Calculated properties

When Zr2Ag2Al in P4mm is calculated with DFT (r2SCAN), the density is 7.35 g cm⁻³, the signed distance to the hull of all other phases (positive above) is 68 meV per atom, the E_coh is 4.35 eV per atom and the DOS at the Fermi level is 0.66 per eV per atom. We ran DFT (r2SCAN) on Al₇InLu₈O₂₄ in P1̄, #2 and found that its formation energy per atom is -3.48 eV per atom. We ran DFT (r2SCAN) on WAs in Pnma, #62 and found that its cell volume per atom is 16.3 Å³ per atom. We ran DFT (r2SCAN) on Ti₃Si₂N₆ in R3̄m, #166 and found that its density is 4.25 g cm⁻³, its signed distance to the hull of all other phases (positive above) is 73 meV per atom, its E_coh is 6.29 eV per atom and its DOS at the Fermi level is 0.22 per eV per atom.